Relaxed structures from a DFT study of an O dangling bond (backed by one Si) near the interface of SiO2 on Si(111)

They can include metastable forms and reference structures, such as a clean host or a free molecule. Learned potentials proposed many of the starting structures, and made any amorphous part.

A periodic cell (H11O170Si364, charge +1), relaxed in HSE06:
545
Lattice="11.5491 13.3358 0 -11.5491 13.3358 0 -0.2515 0.7446 30.4363" pbc="T T T"
Si -2.012 3.606 0.578
Si -2.021 16.96 0.565
Si -0.11 0.273 0.708
Si 0.024 6.886 0.702
Si 3.724 6.938 0.679
Si -5.95 10.332 0.699
Si -1.966 10.26 0.678
Si 1.842 10.281 0.727
Si 5.59 10.314 0.682
Si -3.949 13.541 0.661
Si 7.595 13.534 0.661
Si -0.114 13.625 0.696
Si 0.016 20.233 0.733
Si 3.752 20.262 0.739
Si -1.971 23.588 0.674
Si 1.846 23.61 0.738
Si 1.952 3.446 0.751
Si -7.775 13.724 0.799
Si 3.767 13.729 0.788
Si 1.952 16.795 0.757
Si -5.881 16.93 0.83
Si 5.672 16.931 0.841
Si -3.937 20.184 0.849
Si -3.939 6.849 0.86
Si -3.961 9.166 1.355
Si 7.583 9.163 1.352
Si 1.841 12.524 1.443
Si -3.907 15.799 1.41
Si -0.096 15.848 1.443
Si 7.641 15.791 1.415
Si -0.091 2.497 1.453
Si 1.891 5.716 1.471
Si -1.94 5.799 1.477
Si -7.8 9.148 1.524
Si -0.061 9.125 1.476
Si 3.739 9.143 1.514
Si -9.701 12.516 1.454
Si -5.88 12.521 1.515
Si -2.01 12.476 1.474
Si 5.659 12.51 1.496
Si 9.534 12.467 1.474
Si -1.945 19.139 1.493
Si 1.89 19.061 1.489
Si -5.91 19.161 1.548
Si -0.063 22.47 1.494
Si 5.657 19.15 1.593
Si -7.732 15.835 1.765
Si 3.816 15.836 1.765
Si -0.079 2.488 3.827
Si -1.964 5.799 3.834
Si 1.87 5.774 3.838
Si -0.075 9.135 3.829
Si -3.934 9.158 3.755
Si 7.613 9.155 3.754
Si -9.703 12.495 3.824
Si -2.004 12.482 3.829
Si 1.843 12.498 3.814
Si 9.542 12.475 3.83
Si -3.906 15.807 3.795
Si -0.081 15.831 3.821
Si 7.642 15.801 3.798
Si -1.967 19.136 3.846
Si -0.075 22.474 3.844
Si -7.777 9.148 3.869
Si 3.768 9.145 3.86
Si -5.861 12.496 3.866
Si 5.684 12.49 3.852
Si 1.869 19.111 3.852
Si -5.877 19.161 3.888
Si 5.681 19.155 3.921
Si -7.76 15.822 4.052
Si 3.789 15.82 4.052
Si -3.907 4.695 4.598
Si -0.058 4.694 4.643
Si -2.014 8.038 4.59
Si 1.847 8.012 4.607
Si -5.837 8.058 4.634
Si 5.709 8.057 4.627
Si -7.788 11.38 4.639
Si -3.928 11.363 4.602
Si -0.074 11.369 4.601
Si 3.758 11.378 4.628
Si 7.616 11.36 4.603
Si -1.993 14.705 4.614
Si 9.554 14.698 4.616
Si -3.918 18.037 4.59
Si -2.016 21.376 4.598
Si 1.849 21.35 4.616
Si -0.076 24.707 4.61
Si 3.776 4.723 4.721
Si -9.724 14.697 4.667
Si -5.806 14.701 4.678
Si 1.822 14.699 4.663
Si 5.741 14.694 4.675
Si -0.06 18.031 4.651
Si 3.775 18.054 4.73
Si -3.908 4.705 6.958
Si -0.062 4.702 6.992
Si 3.781 4.717 7.049
Si -2.003 8.04 6.963
Si 1.855 8.027 6.962
Si -5.837 8.054 6.988
Si 5.713 8.054 6.985
Si -7.78 11.377 6.998
Si -3.918 11.364 6.964
Si -0.076 11.372 6.96
Si 3.77 11.378 6.989
Si 7.627 11.36 6.968
Si -9.715 14.695 7.021
Si -5.821 14.698 7.02
Si -1.994 14.706 6.974
Si 1.833 14.697 7.019
Si 5.727 14.693 7.018
Si 9.552 14.7 6.977
Si -3.913 18.046 6.953
Si -0.062 18.039 6.998
Si -2.004 21.376 6.971
Si 1.855 21.363 6.969
Si -0.079 24.707 6.968
Si 3.78 18.049 7.055
Si -1.993 3.591 7.748
Si 1.841 10.251 7.743
Si -1.997 16.932 7.749
Si -0.09 0.246 7.79
Si 1.852 3.59 7.787
Si -3.92 6.927 7.765
Si -0.069 6.933 7.753
Si 3.785 6.947 7.774
Si -5.842 10.273 7.772
Si -1.992 10.261 7.758
Si 5.701 10.272 7.776
Si -7.767 13.6 7.789
Si -3.902 13.577 7.773
Si -0.089 13.581 7.787
Si 3.78 13.599 7.787
Si 7.643 13.573 7.779
Si -5.822 16.933 7.762
Si 1.851 16.925 7.795
Si 5.728 16.929 7.761
Si -3.922 20.264 7.77
Si -0.069 20.269 7.762
Si 3.785 20.279 7.779
Si -1.996 23.597 7.769
Si 1.838 23.586 7.75
Si -1.993 3.596 10.097
Si 1.858 3.593 10.134
Si -3.923 6.933 10.13
Si -0.054 6.937 10.113
Si 3.792 6.937 10.121
Si 1.839 10.25 10.097
Si -5.842 10.274 10.128
Si -1.989 10.272 10.123
Si 5.707 10.274 10.138
Si -3.911 13.58 10.122
Si -0.091 13.584 10.144
Si 7.634 13.575 10.131
Si 11.457 13.579 10.147
Si -5.812 16.933 10.105
Si -1.992 16.939 10.098
Si 1.858 16.931 10.14
Si 5.737 16.93 10.105
Si -3.919 20.269 10.136
Si -0.053 20.271 10.121
Si 3.787 20.269 10.124
Si -1.99 23.604 10.136
Si 1.831 23.581 10.102
Si -7.767 13.602 10.154
Si 3.783 13.603 10.154
Si -0.082 2.485 10.883
Si -1.978 5.827 10.866
Si 1.875 5.82 10.902
Si -0.078 9.148 10.926
Si -7.78 9.16 10.872
Si -3.906 9.165 10.904
Si 3.767 9.159 10.884
Si -9.704 12.46 10.888
Si -5.834 12.488 10.933
Si 1.846 12.462 10.886
Si 5.708 12.488 10.949
Si -3.894 15.803 10.884
Si -0.083 15.821 10.886
Si 7.652 15.8 10.888
Si -7.74 15.853 10.89
Si 3.81 15.852 10.895
Si -5.848 19.143 10.911
Si 5.701 19.14 10.909
Si -1.977 19.164 10.884
Si 1.873 19.153 10.921
Si -3.911 22.499 10.918
Si -0.082 22.478 10.947
Si -2.012 12.481 10.961
Si 9.535 12.481 10.97
Si -0.076 2.467 13.228
Si -1.965 5.829 13.211
Si 3.776 9.167 13.23
Si -9.713 12.442 13.232
Si 1.842 12.451 13.232
Si -3.878 15.8 13.23
Si -0.074 15.826 13.228
Si 7.669 15.797 13.236
Si -7.723 15.88 13.237
Si 3.83 15.883 13.243
Si -1.956 19.17 13.229
Si 3.758 22.498 13.206
Si 1.901 5.814 13.266
Si -3.918 9.183 13.265
Si -0.088 9.155 13.303
Si -5.841 12.492 13.296
Si -2.037 12.495 13.335
Si 5.708 12.494 13.319
Si 9.515 12.493 13.344
Si -5.851 19.132 13.27
Si 5.696 19.132 13.269
Si 1.892 19.152 13.285
Si -3.902 22.506 13.278
Si -0.094 22.468 13.323
Si -9.648 14.706 13.845
Si 1.897 14.715 13.841
Si -3.873 4.696 13.931
Si 5.704 8.043 13.947
Si -5.857 8.05 13.922
Si -3.872 18.034 13.93
Si -0.041 4.707 13.971
Si 1.861 8.035 14.028
Si -7.773 11.361 14.027
Si -5.821 14.743 14.021
Si 5.727 14.749 14.046
Si -0.043 18.041 14.026
Si -2.018 8.02 14.073
Si -0.106 11.386 14.072
Si 3.768 11.366 14.057
Si -1.967 14.732 14.118
Si 9.575 14.733 14.136
Si -2.03 21.349 14.133
Si 1.874 21.374 14.055
Si -0.11 24.705 14.076
Si -3.951 11.367 14.18
Si 7.601 11.36 14.181
Si -7.762 18.065 14.195
Si 3.79 18.065 14.203
Si -9.612 14.671 16.127
Si 1.944 14.696 16.122
Si -3.83 4.67 16.244
Si -5.875 8.068 16.229
Si -3.842 18.001 16.241
Si 0.007 4.637 16.344
Si 5.703 8.053 16.261
Si 1.927 8.071 16.419
Si -7.804 11.348 16.372
Si -0.162 11.39 16.43
Si 3.744 11.352 16.413
Si -5.826 14.751 16.361
Si 5.734 14.767 16.395
Si -0.003 18.054 16.371
Si 1.887 21.379 16.408
Si -0.168 24.696 16.433
Si -2.122 7.994 16.494
Si -1.94 14.761 16.511
Si 9.611 14.768 16.536
Si -2.066 21.282 16.528
Si -3.998 11.343 16.594
Si 7.571 11.344 16.59
Si -7.75 18.073 16.648
Si -0.065 6.922 16.692
Si 3.81 18.076 16.658
Si -7.736 13.586 17.035
Si 3.809 13.604 17.047
Si -4.129 6.807 17.103
Si 1.754 10.296 17.147
Si -11.481 13.623 17.062
Si 0.079 13.654 17.065
Si 1.779 23.615 17.109
Si 1.866 3.431 17.174
Si 7.624 13.646 17.186
Si -3.93 13.651 17.17
Si 1.842 16.802 17.154
Si -5.718 16.975 17.163
Si -1.919 17.032 17.246
Si 5.856 16.999 17.207
Si -4.095 20.127 17.155
Si -0.029 20.267 17.171
Si -1.919 3.716 17.284
Si 3.884 7.054 17.336
Si -5.979 10.166 17.27
Si -2.044 10.205 17.303
Si 5.595 10.172 17.265
Si 3.863 20.397 17.31
Si -2.054 23.498 17.311
H -7.792 13.629 18.513
H 3.742 13.648 18.524
O -11.017 13.79 18.64
O 0.553 13.815 18.642
O 1.516 2.986 18.738
O -4.663 6.558 18.654
O 1.548 16.345 18.726
O -4.657 19.803 18.695
O 1.679 23.646 18.74
O 1.572 10.218 18.767
O 7.439 13.838 18.809
O -4.131 13.854 18.791
O -5.369 17.203 18.766
O 6.314 17.269 18.786
O -1.702 4.05 18.894
O 4.127 7.507 18.924
O -6.268 9.851 18.88
O -2.009 9.939 18.935
O 5.342 9.862 18.883
O -1.828 17.277 18.881
O 4.16 20.791 18.905
O -2.02 23.281 18.954
Si 1.206 14.991 19.548
Si 0.186 20.158 19.499
Si -10.372 14.955 19.557
Si 6.673 18.609 19.646
Si -4.985 18.513 19.652
H 1.6 5.9 19.876
Si -6.966 8.73 19.854
Si 4.61 8.775 19.859
H 1.212 19.157 19.869
O -1.282 19.634 20.04
O -3.523 11.69 20.095
O 7.971 11.655 20.123
O 0.651 21.611 20.099
Si 1.7 9.607 20.248
Si -3.513 13.297 20.159
Si 8.027 13.26 20.181
Si -2.025 18.191 20.218
Si 1.66 22.886 20.158
Si -1.872 4.865 20.299
O -2.017 13.851 20.334
O -9.035 14.398 20.264
O 2.538 14.438 20.268
O -3.447 5.205 20.396
O -0.833 6.139 20.392
O 0.809 8.247 20.366
Si -2.609 10.392 20.369
O 9.543 13.753 20.367
Si -2.633 23.708 20.387
O 3.259 9.336 20.541
O -3.617 18.289 20.475
O 3.19 22.531 20.524
O -6.259 18.696 20.644
O 0.101 1.893 20.722
Si 0.688 6.666 20.741
O 0.127 15.286 20.703
O 5.417 18.738 20.669
O -5.96 8.491 21.122
O 5.584 8.483 21.131
O -3.513 9.262 21.072
O -3.523 22.57 21.096
O 1.2 10.733 21.275
O 1.161 23.947 21.253
O -1.413 10.724 21.372
O -4.355 13.798 21.403
O 7.192 13.807 21.41
Si -0.912 14.278 21.422
O -1.455 24.051 21.409
Si 10.649 14.183 21.451
O -6.804 14.677 21.516
O 4.763 14.731 21.548
O -1.414 17.531 21.536
O -1.572 3.983 21.588
Si -8.395 14.759 21.694
Si 3.167 14.808 21.702
O -0.154 12.948 21.913
O -0.092 26.208 21.911
Si -0.086 11.344 22.023
Si -0.082 24.601 22.022
Si -4.793 9.154 22.06
Si 6.739 9.157 22.074
O -8.849 16.256 22.123
O 2.713 16.306 22.125
Si -6.444 18.86 22.248
O 1.153 6.48 22.297
Si 5.241 18.849 22.279
Si -5.537 14.2 22.382
Si 6.021 14.209 22.402
O 3.786 6.417 22.623
O -5.222 10.606 22.625
O 6.304 10.617 22.614
O -1.526 15.152 22.643
O 1.445 20.192 22.576
O -4.859 6.068 22.696
O 10.022 14.993 22.71
O -5.023 19.481 22.669
O 3.99 19.782 22.749
O 2.639 13.789 22.848
Si -1.163 3.229 22.937
O -8.904 13.746 22.854
Si -1.113 16.712 22.88
H 0.669 20.606 22.952
O 5.141 17.434 23.05
O -6.494 17.469 23.071
O 0.394 3.345 23.217
O 0.429 16.807 23.25
O -5.96 12.966 23.299
O 5.563 12.968 23.291
O -5.006 15.363 23.344
Si 2.346 6.271 23.394
O -4.39 8.381 23.444
O 6.59 15.328 23.399
Si 1.954 3.338 23.506
Si 1.995 16.744 23.515
O -4.444 21.741 23.476
O -0.019 10.921 23.56
Si 2.596 19.694 23.601
O 0.01 24.163 23.557
Si -5.502 11.555 23.897
Si 6.019 11.559 23.891
O 2.353 4.792 24.011
Si -4.475 6.874 24.023
Si -4.572 20.224 24.015
Si -5.605 16.626 24.123
Si 5.988 16.608 24.149
O -1.862 17.358 24.138
O 2.476 18.16 24.05
O -1.853 3.909 24.209
Si -9.28 14.016 24.416
Si 2.256 14.063 24.406
O -3.087 6.288 24.645
O 2.352 15.652 24.648
O -3.17 19.647 24.608
O 2.082 7.194 24.701
O -10.796 13.574 24.687
O 0.728 13.652 24.663
O -9.209 15.609 24.653
O -6.728 11.04 24.805
O 4.784 11.052 24.792
O -4.354 17.393 24.759
O 7.219 17.387 24.809
O -4.215 11.746 24.87
O 7.307 11.743 24.866
H 9.858 13.081 24.9
H -1.715 13.151 24.884
Si 0.671 10.636 24.98
O 2.261 10.88 24.959
O 2.397 20.487 25.01
Si 0.721 23.903 24.971
O 2.3 24.207 24.957
Si -2.902 4.724 25.098
Si -2.939 18.09 25.057
O -5.787 19.951 25.069
O 5.833 19.961 25.055
O 0.459 9.094 25.325
O 0.591 22.34 25.294
O -8.235 13.234 25.361
O 3.276 13.25 25.353
O -6.552 16.196 25.354
O 5.01 16.21 25.367
Si -8 11.649 25.591
Si 3.514 11.665 25.58
Si -0.459 13.126 25.631
Si -0.438 26.378 25.649
Si 1.353 7.919 25.956
O -0.008 11.622 26.061
Si 1.483 21.261 26.095
O 0.007 24.862 26.055
Si -4.008 11.964 26.464
Si 7.512 11.956 26.461
O -2.511 17.977 26.612
Si 5.741 19.615 26.64
O -2.48 4.629 26.653
Si -5.826 19.578 26.65
O 0.277 7.116 26.89
O -2.614 11.275 26.908
O 8.919 11.288 26.908
O -4.011 13.527 26.857
O 7.484 13.519 26.858
O -0.608 14.038 26.941
Si -6.463 16.573 26.923
Si 5.09 16.604 26.933
O 2.458 8.469 27.009
O 10.974 13.948 26.965
O -5.731 18.015 27.029
O 5.802 18.055 27.036
O 0.354 20.458 26.962
O -4.515 7.049 27.174
O -7.787 11.436 27.182
O 3.738 11.452 27.171
O -4.529 20.352 27.172
O 2.471 21.919 27.196
O 4.344 6.727 27.296
O 6.339 11.219 27.256
O -5.189 11.252 27.271
O 4.365 20.143 27.261
O -7.908 16.649 27.611
O 3.642 16.672 27.615
O -5.638 15.432 27.695
O 5.923 15.476 27.717
O -0.616 3.134 27.815
O -0.924 9.361 27.816
O -3.074 15.747 27.828
O 8.495 15.709 27.823
O -0.635 16.531 27.826
O -0.926 22.698 27.788
Si -2.132 3.679 27.916
O 4.819 9.197 27.941
O -9.975 15.106 27.932
O 1.555 15.156 27.924
Si -2.16 17.059 27.901
Si 3.699 8.042 27.95
O -6.662 9.226 28.045
Si -6.534 10.83 28.014
Si 4.983 10.798 27.979
Si -4.248 14.676 27.965
Si 7.29 14.674 27.968
Si 3.762 21.414 28.029
Si -0.022 1.647 28.056
O -2.095 7.042 28.11
Si -0.654 7.768 28.055
Si -2.239 10.264 28.108
Si -0.041 15.041 28.051
O -2.08 20.375 28.062
Si -0.644 21.113 28.066
Si -2.246 23.594 28.09
Si -3.584 7.628 28.318
O -3.48 9.237 28.293
Si -3.575 20.947 28.291
O -3.483 22.557 28.25
Si -8.855 15.964 28.712
Si 2.687 15.991 28.71
O -2.364 17.778 29.343
O -2.331 4.396 29.357
O -0.443 1.07 29.503
O 0.021 7.575 29.506
O 3.293 7.728 29.475
O -2.073 11.107 29.471
O 5.051 11.277 29.509
O -6.48 11.35 29.531
O -4.252 14.075 29.461
O 7.285 14.069 29.461
O -0.455 14.439 29.491
O -0.013 20.942 29.536
O 3.388 21.006 29.534
O -2.081 24.416 29.467
O 1.99 3.804 29.597
O -8.039 14.906 29.637
O 3.494 14.918 29.628
O 1.995 17.168 29.602
O -4.28 7.213 29.697
H 1.611 10.991 29.672
O -4.242 20.544 29.686
H 1.611 24.32 29.683
H -6.289 17.667 29.786
H 5.266 17.692 29.797
